{"formula": "Ti3Pt3GeSi2", "sg": "Imm2", "case": "V substituting for Ti (site 1 of 2), 1 in 12", "xc": "r2SCAN+rVV10", "net spin magnetization integrated over the cell [Bohr magnetons]": 1, "largest local magnetic moment (spin contribution) [Bohr magnetons]": 1.222}
{"formula": "Sr2CoO2Br2", "sg": "I4/mmm, no. 139", "case": "phosphorus-on-oxygen substitution, 1 in 10", "xc": "HISS", "net spin magnetization integrated over the cell [Bohr magnetons]": 14, "largest local magnetic moment (spin contribution) [Bohr magnetons]": 2.641}
{"formula": "RbMgBiCl6", "sg": "P312, no. 149", "case": "neutral interstitial lithium, 27-atom cell", "xc": "DFT-r2SCAN", "net spin magnetization integrated over the cell [Bohr magnetons]": 1, "largest local magnetic moment (spin contribution) [Bohr magnetons]": 0.444}
{"formula": "barium zirconate (BaZrO3)", "sg": "I4/mcm, no. 140", "case": "rhenium-on-zirconium substitution, 1 in 6", "xc": "BEEF-vdW", "net spin magnetization integrated over the cell [Bohr magnetons]": 3.001, "largest local magnetic moment (spin contribution) [Bohr magnetons]": 2.156}
{"formula": "C15 UIr2", "case": "yttrium-on-uranium substitution, 1 in 8", "xc": "HISS", "remark": "doubtful", "net spin magnetization integrated over the cell [Bohr magnetons]": 16.7}
{"formula": "W2O3I4", "sg": "P-1, no. 2", "case": "selenium-on-iodine substitution (site 3 of 3), 1 in 16", "xc": "AM05", "remark": "doubtful", "net spin magnetization integrated over the cell [Bohr magnetons]": 0.110, "largest local magnetic moment (spin contribution) [Bohr magnetons]": 0.018}
{"formula": "Ga6N3P2As", "sg": "C222", "case": "Hg substituting for Ga (site 2 of 2), 8.33% Hg", "xc": "HISS", "net spin magnetization integrated over the cell [Bohr magnetons]": 1, "largest local magnetic moment (spin contribution) [Bohr magnetons]": 0.213}
{"formula": "Cr2Pd9Zn", "sg": "P4/mmm, no. 123", "case": "molybdenum-on-chromium substitution, 1 in 8", "xc": "DFT-PBEsol", "remark": "not the ground state; doubtful", "net spin magnetization integrated over the cell [Bohr magnetons]": 17.79}